## gas-phase dissociative ionization e⁻ + Cu(acac)(PMe3) → Cu(acac) + PMe3⁺ + 2 e⁻, acac: acetylacetonato
B2GP-PLYP-D3(BJ)//ωB97X-D3(BJ) results
remark: not checked against measurements
thermodynamic threshold energy at 0 K: 9.63 eV

## gas-phase dissociative electron attachment e⁻ + MoCpBr2 → MoBr2 + Cp⁻
CCSD(T)//ωB97X-D3(BJ) results
remark: not checked against measurements
thermodynamic threshold energy at 0 K: 2.21 eV

## the gas-phase dissociative electron attachment e⁻ + Sc(NH2)(OEt)2 → Sc(OEt)2⁻ + NH2
r2SCAN-D4//ωB97X-D3(BJ) results
remark: not checked against measurements
thermodynamic threshold energy at 0 K: 3.56 eV

## gas-phase ion-pair formation e⁻ + InMe(NMe2) → InMe⁻ + NMe2⁺ (rearranged) + e⁻
B2GP-PLYP-D3(BJ)//ωB97X-D3(BJ) results
remark: not checked against measurements
thermodynamic threshold energy at 0 K: 6.69 eV